DFT results

Calculations on a Zn atom (neighbours O at 1.90, 1.95, 2.03 and 2.05 Å; nearest metal In at 2.97 Å; 2.39 Å from the defect) at interstitial H (charge +1; as a hydroxyl; nearest metals Zn at 2.4 Å, Zn at 2.4 Å, In at 2.5 Å, Ga at 2.6 Å and Ga at 2.9 Å) in amorphous InGaZnO$_4$ generated with a cooling rate of 3 K/ps with HSE06 on r²SCAN geometries (remark: such values missed their lab check; a learned potential made the glass; includes a lasting rearrangement of the glass) yield a C_Q(⁶⁷Zn) of -21.0 MHz and a quadrupolar asymmetry parameter η$_Q$ of 0.34.

With r²SCAN+rVV10, we obtain for monoclinic (P21/c) ZrO2 with Ti on 6.25% of the cation sites (clamped to the polar phase's (111) plane at -1% biaxial strain, in its own lowest orientation, one quasi-random Zr30Ti2O64 cell) (remark: not checked against measurements; the monoclinic phase is strongly distorted) a mean static relative permittivity at constant strain of 24.8, an out-of-plane static dielectric constant at constant strain, long axis about 55° and twofold axis about 55° off the film normal, the normal lying in its acute angle of 22.3, a tr(ε$_∞$)/3 of 4.95, a smallest principal value of ε$_r$^S (static) of 17.3, an intermediate principal static κ at fixed strain of 24.5 and a largest principal static ε$_r$ at constant strain of 32.6.

With r²SCAN on HSE06 geometries, we obtain for interstitial C in β-Si3N4 (P63/m) (charge +3, spin 1/2, about Cs symmetry, nucleus: C with 3 N at 1.41 to 1.43 Å and 2 Si at 2.18 Å, part of the defect and with the most spin) a ∫(ρ↑ − ρ↓) dV over the atom's Voronoi cell of 0.553 electrons.

With PBEsol, we obtain for YPtP (#187) (r2SCAN-relaxed structure) a Sharvin conductance per unit area through the (0001) plane of 0.429 ×10¹⁵ S/m², a Sharvin conductance per unit area through the (10$\bar{1}$0) plane of 0.403 ×10¹⁵ S/m², a Sharvin conductance per unit area through the (11$\bar{2}$0) plane of 0.399 ×10¹⁵ S/m² and a Sharvin conductance per unit area through the (10$\bar{1}$1) plane of 0.464 ×10¹⁵ S/m².